Computed values

formula	space group	theory	remark	result	observed
Hg4SSe2Te	P-42m	PBEsol	-	elastic stiffness constant C44 18.79 GPa; Poisson's ratio (Voigt–Reuss–Hill average) 0.381; v_L (polycrystal) 2.925 km/s; transverse acoustic velocity v_T in polycrystalline form 1.282 km/s; Θ_D (elastic) 139.5 K	-
ordered Cd0.2Zn0.8O	R3m	SevenNet-0 (machine-learned potential)	-	elastic stiffness constant C44 24.42 GPa; Poisson's ratio (Voigt–Reuss–Hill average) 0.383; v_L (polycrystal) 5.314 km/s; transverse acoustic velocity v_T in polycrystalline form 2.318 km/s; Θ_D (elastic) 329.3 K	-
body-centered tetragonal In	-	LDA	-	elastic stiffness constant C44 11.63 GPa	C44 6.53 GPa (bct, single crystal, 300 K)
HgSe2Te4Zn5	P3m1	PBE	doubtful	elastic stiffness constant C44 17.00 GPa; Poisson's ratio (Voigt–Reuss–Hill average) 0.319; v_L (polycrystal) 3.438 km/s; transverse acoustic velocity v_T in polycrystalline form 1.774 km/s; Θ_D (elastic) 193.2 K	-